DFT results

[r²SCAN on HSE06 geometries] α-Al2O3 (space group R-3c), Bi on Al's site, charge -1, spin 1/2, about C3 symmetry, nucleus: O with 4 Al at 1.88 to 2.00 Å, 2.95 Å from the atom with the most spin, mean of 3 alike (remark: in a test radical the isotropic part was over 25% off the all-electron value): isotropic hyperfine parameter a for ¹⁷O = -58.3 MHz, anisotropic part b of the ¹⁷O hyperfine interaction (A∥ = a_iso + 2b) = -5.64 MHz
[DFT-HSE06] polar orthorhombic HfO₂ (space group Pca2₁), N_O–Ta_Hf complex, charge +1, spin 1/2, on the O site with 3 Hf at a mean 2.10 Å, about C1 symmetry, nucleus: O with 1 Ta at 2.07 Å and 2 Hf at 2.08 to 2.18 Å, 2.63 Å from the atom with the most spin (remark: the electron may be partly the host's own): isotropic hyperfine parameter a for ¹⁷O = -7.43 MHz, anisotropic part b of the ¹⁷O hyperfine interaction (A∥ = a_iso + 2b) = -6.19 MHz, oxygen-17 quadrupole coupling constant (QCC) = 2.06 MHz, EFG asymmetry parameter η = 0.81, Voronoi atomic spin population ρ = 0.034 electrons, PAW-sphere s spin population of the atom = 0.001 electrons
[DFT-HSE06] baddeleyite (ZrO₂), Ni_Zr, charge +1, spin 1/2, about C1 symmetry, nucleus: O with 1 Ni at 1.93 Å and 2 Zr at 2.42 to 2.47 Å, with the most spin (remark: a lower, rearranged state exists): isotropic hyperfine parameter a for ¹⁷O = -57.0 MHz, anisotropic part b of the ¹⁷O hyperfine interaction (A∥ = a_iso + 2b) = -132 MHz, oxygen-17 quadrupole coupling constant (QCC) = -13.3 MHz, EFG asymmetry parameter η = 0.83, Voronoi atomic spin population ρ = 0.934 electrons, PAW-sphere s spin population of the atom = 0.014 electrons